Simulation summary

| Compound | Space group | System | Theory | Remark | Result | experiment |
|---|---|---|---|---|---|---|
| Cu$_{2}$BaO$_{2}$ | I4$_{1}$/amd, No. 141 | $\mathrm{Hg_{Cu}}$ center, 1 in 12 | r2SCAN+rVV10 | doubtful: it includes the strain energy of another functional's geometry | substitution energy 1.3 eV | - |
| MoCuO$_{4}$-III | P$\bar{1}$, No. 2 | $\mathrm{Cl_{O}}$ center (next to 1 Cu and 2 Mo), 6.25% Cl | vdW-DF-cx | not the ground state; doubtful: the moment doesn't fit the electron count, so bands are partly filled on this k-mesh | total spin magnetic moment of the cell 1.648 Bohr magnetons; maximum spin magnetic moment on a single atom 0.458 Bohr magnetons | - |
| NbTiHf$_{2}$N$_{4}$ | I$\bar{4}$m2, No. 119 | (100)-oriented surface, 4.4 Å film | HSE06 | doubtful: it includes the strain energy of another functional's geometry | surface formation energy 1.4 J/m^2 | - |
| ordered TaW$_{0.5}$Mo$_{0.5}$P$_{2}$ | P$\bar{6}$m2, No. 187 | $\mathrm{V_{P}}^{×}$ center (next to 3 Mo and 3 Ta), 32-atom cell, from the pure elements | MACE-MPA-0 (machine-learned potential) | - | energy of formation 2.9 eV | - |
| Y2HfO5 | Cmcm | (001) surface, 5.4 Å film | PBEsol | - | ionization potential 4.1 eV | - |
| GaZn$_{7}$Ag$_{4}$Mg$_{4}$ | Immm, No. 71 | middle pair | r2SCAN+SOC | doubtful: it includes the strain energy of another functional's geometry | binding energy E$_{b}$ of the defect pair (negative for attraction) 0.012 eV | - |
| In$_{2}$Pt | Fm$\bar{3}$m, No. 225 | $\mathrm{Na_{In}}$ center, 1 in 16 | r2SCAN | - | electronic density of states near the Fermi level (within about 0.4 eV) 0.364 states/eV per atom | - |
| Si$_{2}$GeO$_{6}$ | Cm, No. 8 | - | SevenNet-0 (machine-learned potential) | - | bulk modulus B$_{0}$ 206 GPa | - |
| L12 Pt$_{3}$Co | - | $\mathrm{Ta_{Pt}}$ center, 1 in 24 | HSEsol | doubtful | total spin magnetic moment of the cell 23.83 Bohr magnetons | - |
| Ir$_{3}$Ru | Pm$\bar{3}$m, No. 221 | (111)-oriented surface, 4.4 Å film | PBEsol | doubtful | electronic density of states near the Fermi level (within about 0.2 eV) 1.619 states/eV per atom | - |
| W$_{3}$O$_{8}$ | P2/c, No. 13 | $\mathrm{Ta_{W}}$ center (site 1 of 2), 8.33% Ta | optB88-vdW | doubtful: the average over energy may be far from the value at the Fermi level itself, and can even change the other way | electronic density of states near the Fermi level (within about 0.4 eV) 0.388 states/eV per atom | - |
| MnSnSb2O8 | Cmmm | - | HSE06 | not the ground state | magnetic moment 0.4 μB/atom | - |
| high-pressure clinoenstatite (MgSiO$_{3}$) | - | $\mathrm{Pb_{Si}}$ center, 1 in 8 | r2SCAN+rVV10 | doubtful: it includes the strain energy of another functional's geometry | substitution energy 7.7 eV | - |
| Mn3Re3Cd2Ge4 | Cmmm | - | PBEsol | - | magnetic moment 0.6 μB/atom | - |
| Ti$_{8}$C$_{4}$N | R$\bar{3}$m, No. 166 | $\mathrm{W_{Ti}}$ center (4-fold site), 1 in 16 | r2SCAN | - | electronic density of states near the Fermi level (within about 0.4 eV) 0.458 states/eV per atom | - |
| Al3B2N4P | Imm2 | - | r2SCAN | - | mean interatomic distance between aluminum and its 3 nearest neighbouring atoms 1.934 Å | - |
| SrLi$_{2}$PH | Cmcm, No. 63 | - | vdW-DF-cx | - | formation enthalpy -0.8 eV per atom | - |
| ordered InP$_{0.5}$As$_{0.5}$ | P3m1, No. 156 | - | r2SCAN+D4 | - | calculated largest eigenvalue gap in the neighborhood of the Fermi level 0.518 eV; calculated E$_{LUMO}$ − E$_{HOMO}$ 0.518 eV | - |
| ZnTe | P4$_{2}$/mnm, No. 136 | (100)-oriented surface, 11.1 Å film | r2SCAN+SOC | - | ionization potential 5.4 eV | ZnTe (phase not stated): ionisation energy = 5.76 eV (photothreshold) |
| CeNi2Si2 | I4/mmm | (100) surface, 4.0 Å film | HSE06 | - | E$_{vac}$ − E$_{F}$ 4.0 eV | - |
| ordered Hf$_{0.25}$Zr$_{0.5}$Ti$_{0.25}$N | C2/m, No. 12 | - | HISS | - | electronic density of states near the Fermi level (within about 0.4 eV) 0.305 states/eV per atom | - |
| NiPo | P63/mmc | (10-10) surface, 14.4 Å film | HSE12s | - | electronic density of states near the Fermi level (within about 0.2 eV) 0.430 states/eV per atom | - |
| RuLiO$_{3}$ | R$\bar{3}$c, No. 167 | - | r2SCAN | doubtful: a missing or small moment may come from starting with too little spin, or none | electronic density of states near the Fermi level (within about 0.4 eV) 0.617 states/eV per atom | - |
| Fe4TiSi3 | P4/mmm | Sn substituting for Si (site 1 of 3), 1 in 12 | PBEsol | - | substitution energy 2.9 eV | - |
| ordered In$_{0.25}$Ga$_{0.75}$P$_{0.5}$As$_{0.5}$ | R3m, No. 160 | $\mathrm{Ga_{P}}^{×}$ center (site 3 of 4), 48-atom cell | r2SCAN | - | mean outward relaxation of the nearest neighbours around the defect 0.065 Å; largest atomic shift in the host crystal 0.098 Å | - |
| Al$_{3}$Ni$_{2}$Nb | P4/mmm, No. 123 | (110)-oriented surface, 4.0 Å film | WC | - | electronic density of states near the Fermi level (within about 0.2 eV) 0.633 states/eV per atom | - |
| IrNiSe4 | C2/m | sheet, 1 layer | PBEsol+DMFT | - | largest screened d-shell local moment in the paramagnetic phase 0.017 Bohr magnetons; largest instantaneous d-shell moment m$_{inst}$ 1.080 Bohr magnetons; effective mass enhancement 1.018 | - |
| chalcopyrite InCuTe$_{2}$ | - | $\mathrm{Pb_{In}}$ center, 1 in 8 | r2SCAN | - | average of the 4 shortest interatomic distances from the doping site 3.012 Å; relative change in volume per atom 1.303 % | - |
| Mg4Au5Al | P4/mmm | - | r2SCAN+D3(BJ)-ATM | doubtful: it includes the strain energy of another functional's geometry | formation enthalpy -0.6 eV per atom | - |
| tetragonal rutile SnO$_{2}$ | - | (101)-oriented surface, 13.3 Å film | v2-sregTM | - | CBM depth below vacuum 6.2 eV | SnO2 (P42/mnm): electron affinity = 4.8 eV |
| FeHf$_{2}$Si$_{2}$ | C2/m, No. 12 | - | r2SCAN+SOC | - | electronic density of states near the Fermi level (within about 0.4 eV) 0.497 states/eV per atom | - |
| ordered Ge$_{0.25}$Si$_{0.75}$ | I$\bar{4}$2d, No. 122 | - | HSE06 | - | calculated energy gap 1.1 eV | - |